First-principles data

- ReWS<sub>4</sub> [#6]: PBE+D3(BJ) average interlayer distance d 6.030 Å
- ordered In<sub>0.5</sub>Al<sub>0.5</sub>N [#156], V<sub>N</sub><sup>×</sup> (next to 4 In), 32-atom cell, from the pure elements: PBEsol ΔE<sub>f</sub> 1.21 eV
- PtCuAl<sub>4</sub> [#123]: PBEsol (remark: without LO-TO splitting) highest-frequency Γ mode without LO–TO splitting 323 cm-1
- Au2As2P [C2/m]: HSE06 (remark: doubtful: it includes the strain energy of another functional's geometry) alloy formation enthalpy from the C2/m parent compounds Au<sub>2</sub>P<sub>3</sub> and Au<sub>2</sub>As<sub>3</sub> 48.94 meV atom⁻¹
- rock-salt SnTe [Fm-3m], (001) surface, 9.4 Å film: LDA (remark: doubtful: it includes the strain energy of another functional's geometry) surface energy σ 0.34 J m-2
- KMgSb [#186], (10-10) surface plane, 8.3 Å film: PBE0@PBE E<sub>vac</sub> − E<sub>CBM</sub> 1.37 eV
- TiMo, slab model of the (010) surface, about 9 Å thick ({110} on the underlying cubic axes): LDA calculated band gap E<sub>g</sub> 0.00 eV
- InCu<sub>7</sub>O<sub>4</sub> [#10], V<sub>O</sub><sup>×</sup> (3-fold site), 24-atom cell: PBE average outward displacement of the defect's nearest neighbors -0.232 Å, largest atomic shift in the host crystal 0.366 Å